Computed values

A vacancy of C next to a vacancy of C in C [Fd-3m] (charge -1, spin 1/2, about Cs symmetry, nucleus: C with 3 C at 1.49 to 1.51 Å, 3.04 Å from the atom with the most spin, mean of 2 alike) was studied in HSE06 (remark: may be spin-contaminated), where its isotropic ¹³C hyperfine coupling a equals -213 MHz, its axial ¹³C hyperfine coupling b (A∥ = a + 2b) equals -56.3 MHz, its net spin on the atom (in its Voronoi cell) equals -0.543 electrons, its net s spin on the atom (in its PAW sphere) equals -0.039 electrons and its net p spin on the atom (in its PAW sphere) equals -0.315 electrons. Within r²SCAN on HSE06 geometries, a Cr-for-Si substitution in 3C-silicon carbide (3C polytype, charge +1, spin 1/2, about D2d symmetry, nucleus: C with 4 Si at 1.88 to 1.89 Å, 3.62 Å from the atom with the most spin, mean of 4 alike) (remark: in a test radical the isotropic part was over 25% off the all-electron value) is found to have an isotropic ¹³C hyperfine coupling a of -1.78 MHz and an axial ¹³C hyperfine coupling b (A∥ = a + 2b) of -0.25 MHz. C on B's site next to a vacancy of B in BN [F-43m] (charge -1, spin 1/2, about Cs symmetry, nucleus: C with 4 N at 1.40 to 1.55 Å, part of the defect, 4.05 Å from the atom with the most spin) was studied in PBEsol on HSE06 geometries, where its isotropic ¹³C hyperfine coupling a equals -0.01 MHz, its axial ¹³C hyperfine coupling b (A∥ = a + 2b) equals 0.41 MHz and its net spin on the atom (in its Voronoi cell) equals 0.000 electrons. C on O's site next to Mg on Zr's site in monoclinic ZrO2 [P21/c] (charge 0, spin 1, on the O site with 3 Zr at a mean 2.09 Å, about C1 symmetry, nucleus: C with 1 O at 1.32 Å, 3 Zr at 2.36 to 2.71 Å and 1 Mg at 2.40 Å, part of the defect and with the most spin) was studied in r²SCAN on HSE06 geometries (remark: in a test radical the isotropic part was over 25% off the all-electron value), where its isotropic ¹³C hyperfine coupling a equals 97.9 MHz and its axial ¹³C hyperfine coupling b (A∥ = a + 2b) equals -31.6 MHz.